Calculated properties

r2SCAN, with a core hole run on intermetallic YNi4In (F-43m, no. 216), element: Ni finished: mean Ni 2p3/2 binding energy with a core hole = 852.21 eV, range of the Ni 2p3/2 binding energies over the sites = 0.00 eV
r2SCAN, with a core hole run on NiRhP (nickel rhodium phosphide) (P-62m, no. 189) finished: mean Ni 2p3/2 binding energy with a core hole = 852.88 eV, range of the Ni 2p3/2 binding energies over the sites = 0.00 eV
r2SCAN, with a core hole run on SrNi2 (P6/mmm), element: Ni finished: mean Ni 2p3/2 binding energy with a core hole = 851.80 eV, range of the Ni 2p3/2 binding energies over the sites = 0.00 eV